Q: What does HSE06 on r2SCAN geometries give for an In atom (neighbours O at 2.06, 2.09, 2.12, 2.19 and 2.32 Å; nearest metal In at 3.06 Å; 2.27 Å from the defect) at an O vacancy (charge +2; the missing O was bonded to 3 In; nearest metals In at 2.3 Å, In at 2.6 Å, In at 2.6 Å, Zn at 2.9 Å and In at 2.9 Å) in a-InGaZnO (In:Ga:Zn = 5:1:3) (remark: such values missed their lab check, which had only other elements; a learned potential made the glass)?
A: The C_Q(¹¹⁵In) is -233 MHz and the EFG asymmetry parameter η is 0.46.

Task: estimate the binary-encounter-Bethe (BEB) theory on Hartree-Fock orbitals with an ωB97M-V threshold result for gaseous HfBr(NMe2)2 (name: bromobis(dimethylamido)hafnium) (remark: not checked against measurements; Hartree-Fock's electronic state may differ from DFT's).
Answer: electron-impact total ionization cross section (TICS) at 8 eV 0.478 Å², electron-impact total ionization cross section (TICS) at 10 eV 1.01 Å², electron-impact total ionization cross section (TICS) at 12 eV 2.18 Å², electron-impact total ionization cross section (TICS) at 15 eV 4.80 Å², electron-impact total ionization cross section (TICS) at 20 eV 9.90 Å² and electron-impact total ionization cross section (TICS) at 30 eV 17.1 Å²

Task: estimate the r2SCAN with a full core hole result for an O atom (neighbours Ga at 1.84 Å (which has 4 O), In at 2.10 Å (5 O), In at 2.13 Å (5 O)) in a-InGaZnO (In:Ga:Zn = 4:2:3) (defect-free quenched configuration #2, spectral broadening 1 eV, measured ZnO peak used as the energy calibration standard) (remark: such values missed their lab check; a learned potential made the glass).
Answer: photon energy at which the O K-edge absorption cross section first reaches 0.25 Mb 531.44 eV, normalized first moment of the O K-edge XAS spectrum over 528–548 eV 538.64 eV, energy of the 1st of 2 peaks in the oxygen K-edge X-ray absorption spectrum 534.1 eV and O K-edge absorption peak energy (2nd of 2 peaks) 539.9 eV

Task: estimate the optB88-vdW//r2SCAN+rVV10 result for bis(tert-butylimido)bis(dimethylamido)molybdenum adsorbed on a full inhibitor layer of ethanol (bound by EtOH → C2H5O* + ½ H2; 6.7 per nm²), less one molecule per cell, on bare TiN(100) surface (supercell area of 1.78 nm²) (remark: not checked against measurements).
Answer: E_ads of the molecule (negative = bound) -0.92 eV

Q: What does r2SCAN + Boltzmann transport with a constant mean free path give for LaOsGe3 in I4mm (structure optimized with r2SCAN) (remark: this method missed its lab check; the bands' parts of the mean Hall coefficient nearly cancel, so unequal scattering could change even its sign)?
A: The ordinary Hall coefficient R0 at 295 K in a weak field parallel to a (negative for electron-like carriers) is 0.069 ×10⁻¹⁰ m³/C, the low-field ordinary Hall coeff. (295 K, B ∥ c, n-type negative) is 1.68 ×10⁻¹⁰ m³/C and the direction-averaged initial slope dρ_H/dB of the ordinary Hall resistivity at 295 K (negative if electron-like) is 0.605 ×10⁻¹⁰ m³/C.

Task: estimate the r2SCAN+rVV10 result for a C atom (in a molecule with no bond to the surface; bonded to 3 H and Hf; C-Hf 2.24 Å) of intact adsorbed HfCp2Me2 on OH-terminated amorphous SiO2 (4.1 OH nm⁻²) (adsorbate coverage of 0.69 per nm²) (remark: one small patch, and a learned potential made the glass; the surface is metastable, as it has a lower form).
Answer: shortest C–H bond 1.09 Å, maximum bond distance r_max(C–H) 1.10 Å and height h above the top non-H atom of the adsorbate-free slab -1.2 Å

Task: estimate the PBEsol ΔSCF on HSE06 geometries result for a Ge atom (bonded to 1 H at 1.51 Å and 3 O at 1.74 to 1.76 Å; 5.1 Å into the amorphous GeO2 from the interface) in a stack of nitrided GeO2 on (001) germanium (remark: atoms' shifts narrowly missed their lab check; one small model of the interface; includes this model's interface dipole).
Answer: germanium 2p binding energy minus its average over the interior of the Ge layer 1.73 eV, initial-state Ge 2p core-level shift with respect to the average line position in the Ge interior -0.14 eV and Ge 2p final-state shift vs. the mean BE inside the Ge layer 1.87 eV

Q: What does PBEsol + Boltzmann transport with electron-phonon scattering give for rock-salt ScP in Fm-3m (remark: the same calculation in r2SCAN missed its lab check on Hall coefficients for a constant mean free path; the functionals disagree on the Hall coefficient's sign)?
A: The ordinary RH (295 K, B → 0) is 0.873 ×10⁻¹⁰ m³/C and the 295 K carrier Hall mobility (phonon scattering only) is 7.3 cm2/V·s.

Q: What does r2SCAN+rVV10 give for a surface Ni atom (bonded to 3 Si, and to N of the adsorbate; 0.2 Å above the adsorbate-free surface's top heavy atom) beside reacted NF3 (split into N (on Ni and Si) and 3 × F (on Si)) on clean NiSi(010) (Pnma setting, b the shortest axis) (adsorbate coverage of 0.89 per nm²) (remark: the thin slab distorts; the surface is metastable, as it has a lower form; other products may be lower)?
A: The shortest Ni–Si bond is 2.27 Å, the maximum bond distance r_max(Ni–Si) is 2.40 Å and the length of the Ni-N bond to the adsorbed species is 1.89 Å.

Task: estimate the HISS + one-dimensional multiphonon theory with HSE06 coupling result for As on Si's site next to a vacancy of Si in diamond cubic Si in Fd-3m (net spin 0 μB at charge +1 and 1 μB at charge 0) (remark: such values missed their lab check badly, and real capture can be far faster).
Answer: σp (direct multiphonon, 300 K, q = 0) 1.4e-14 cm²

Task: estimate the PBE0-D3(BJ)//ωB97X-D3(BJ) result for the gas-phase dissociative electron attachment e⁻ + SiHMe2 → SiHMe⁻ + CH3 (remark: not checked against measurements).
Answer: 0 K thermochemical threshold energy 2.05 eV

Task: estimate the r2SCAN result for the tetragonal (P42/nmc) phase of HfO2 doped with Al on 6.25% of cation sites, with 1.56% of the O sites vacant for charge compensation (-3% biaxial strain relative to the polar phase's (001) plane, lowest-energy orientation for this phase, one Hf30Al2O63 SQS cell) (remark: the same calculation in r2SCAN+rVV10 missed its lab check; the tetragonal cell is distorted, and is tetragonal only on average).
Answer: εr^S (static, mean) 26.6, out-of-plane static dielectric constant at fixed strain, with the fourfold axis along the film normal 20.5, lowest principal static κ at fixed strain 19.8, ε2^S (static, ε1^S ≤ ε2^S ≤ ε3^S, principal values) 28.9 and largest principal static relative permittivity ε^S 31.0

Q: What does ωB97M-V//r2SCAN+rVV10 give for the reaction In* + CH3COOH(g) → In(CH3COO)* + H* (on O) at a top In atom (originally bonded to 5 O) on bare bixbyite In2O3(111) surface (cell area 1.78 nm²) (remark: not checked against measurements; a state may be metastable)?
A: The reaction energy for uptake of the ligand is -2.30 eV.

Q: What does HSE06 on r2SCAN geometries give for an O atom (bonded to 2 In and 2 Zn; to 1 In and 2 Zn without the defect; 2.69 Å from the defect) at interstitial H (charge -1; as H on metal; nearest metals In at 1.8 Å, Zn at 2.3 Å, Zn at 2.7 Å, Zn at 2.9 Å and Zn at 3.0 Å) in amorphous In-Zn oxide (In:Zn = 1:1) (remark: such values missed their lab check; a learned potential made the glass; usually not the lowest form at this charge; includes a lasting rearrangement of the glass; the sign means little, as η is near 1)?
A: The ¹⁷O C_Q is -2.31 MHz.

Task: estimate the RPBE//rev-vdW-DF2 result for the reaction Ni(iPr-dad)* → Ni(CH3CH(CH3)NCHCNCH(CH3)CH3)* + H* on Si-terminated NiSi2(111) (iPr-dad: 1,4-diisopropyl-1,4-diazabutadiene) (remark: this method puts whole depositions too far uphill).
Answer: ΔrE for separately adsorbed species 0.07 eV

Task: estimate the ωB97M-V//ωB97X-D3(BJ) result for the gas-phase dissociative electron attachment e⁻ + RuCpH(CO) → RuCp(CO) + H⁻ (remark: not checked against measurements).
Answer: 0 K thermochemical threshold energy 2.22 eV

Q: What does CCSD(T)//ωB97X-D3(BJ) give for the gas-phase dissociative ionization e⁻ + BMe(OH2) → B(OH2)⁺ + CH3 + 2 e⁻ (remark: not checked against measurements)?
A: The 0 K thermochemical threshold energy is 10.06 eV.

Task: estimate the r2SCAN-D4//rev-vdW-DF2 result for gaseous Cd2I4 in the saturated vapor over solid CdI2 (layered structure, space group P-3m1, 1 formula unit per primitive cell) (remark: the same calculation in rev-vdW-DF2 missed its lab check on differences between like compounds; melting and decomposition are ignored).
Answer: mole fraction at T(P_vap = 1 Torr) 0.031

Task: estimate the r2SCAN result for F on O's site next to interstitial H in ZrSiO4 in I41/amd (charge -1, C1 symmetry, local vibrational mode: the highest of 4, mainly a stretch of Si-H).
Answer: fraction of the mode's kinetic energy localized on the defect's H atom 0.97, squared amplitude of the normalized mass-weighted eigenvector on a Si atom 1.46 Å from the defect H 0.03 and vibration angle of the defect's H atom with respect to the c-axis 75 deg

Task: estimate the r2SCAN+rVV10 result for wurtzite ZnO with Mg on 16.7% of the cation sites ((0001) film at 0% biaxial strain, one quasi-random Zn40Mg8O48 cell) (remark: this method missed its lab check).
Answer: ε∞ perpendicular to c 3.97 and ε∞ parallel to c 4.04

Task: estimate the scalar-relativistic Hartree-Fock result for an isolated pair of neutral Ge and W atoms (lowest electronic state found, head-on collision, by centre-of-mass energy) (remark: not checked against measurements; lacks spin-orbit coupling, which matters here).
Answer: r_min at 1 eV 2.079 Å, r_min at 3 eV 1.920 Å, r_min at 10 eV 1.672 Å, r_min at 30 eV 1.420 Å and r_min at 100 eV 1.138 Å

Task: estimate the RPBE on rescaled r2SCAN geometries result for N bound to the Al vacancy in copper dialuminide (CuAl2) in I4/mcm (N adjacent to 4 Al, including the cost of creating the vacancy, NH3 as N source with H2 as by-product, elemental reservoir for the removed Al) (remark: not checked against measurements).
Answer: solution energy E_sol excluding zero-point energy 1.10 eV and heat of solution with the ZPE correction calculated in r2SCAN 0.70 eV

Q: What does HSE06 (partly with r2SCAN force constants) + T-matrix and Boltzmann transport give for a vanadium substitutional on In in indium phosphide (InP) (neutral defect with 2 unpaired electrons, concentration 1 × 10²⁰ cm⁻³) (remark: the same calculation in r2SCAN missed its lab check; leaves out scattering by the defect's spin or reorientation)?
A: The average phonon-defect relaxation rate 1/τ at 0.5 THz, force-constant change only is 0.014 ns⁻¹, the average phonon-defect relaxation rate 1/τ at 1 THz, force-constant change only is 0.32 ns⁻¹, the average phonon-defect relaxation rate 1/τ at 1.5 THz, force-constant change only is 2.2 ns⁻¹, the average phonon-defect relaxation rate 1/τ at 2 THz, force-constant change only is 12 ns⁻¹ and the average phonon-defect relaxation rate 1/τ at 3 THz, force-constant change only is 9.6 ns⁻¹.

Q: What does r2SCAN+rVV10//rev-vdW-DF2 give for the reaction Ir(C2H4)2(Cp)* + H* → Ir(C2H4)2* + CpH* on Ir(111) (remark: this method puts whole depositions too far uphill)?
A: The ΔrE for separately adsorbed species is -2.60 eV.